Calculated properties

Crystal	Space group	Functional	Result
monoclinic copper hafnium selenide (Cu2HfSe3)	P21/m	HSE06	calculated minimum vertical gap between the valence and conduction bands 1.15 eV; calculated band gap including spin-orbit coupling 1.12 eV; calculated minimum direct band gap with spin-orbit coupling 1.15 eV
orthorhombic Eu2B5O9Cl	Pnn2	HSE06	calculated minimum vertical gap between the valence and conduction bands 3.35 eV
monoclinic barium silver tin fluoride (BaAg2SnF8)	P2/m	HSE06	calculated minimum vertical gap between the valence and conduction bands 3.44 eV; calculated band gap including spin-orbit coupling 3.38 eV; calculated minimum direct band gap with spin-orbit coupling 3.38 eV
CaMn2(P2O7)2	P1	HSE06	calculated minimum vertical gap between the valence and conduction bands 3.25 eV